{"formula": "Li2O2", "sg": "P-62m", "case": "electrons", "xc": "HSE06 + SOC", "highest power factor normalised by the relaxation time at 300 K [×10¹⁰ W/(m K² s)]": 38, "highest power factor normalised by the relaxation time at 600 K [×10¹⁰ W/(m K² s)]": 110, "highest power factor normalised by the relaxation time at 900 K [×10¹⁰ W/(m K² s)]": 180}
{"formula": "As4 Ca3 In2", "sg": "Pnnm", "case": "CB electrons", "xc": "r2SCAN + SOC", "remark": "The undoped crystal's own electrons and holes change the coefficient by 10 μV/K or more up to 10¹⁸ per cm³ at 900 K, and the second set's often at heavier doping and lower temperature too. Those values hang on the gap, and on giving electrons and holes the same relaxation time. r2SCAN usually makes a gap too narrow. HSE06 gives these bands a gap of 0.82 eV", "maximum PF/τ at 300 K with a Seebeck coefficient of at least 100 μV/K in magnitude [×10¹⁰ W/(m K² s)]": 6.9}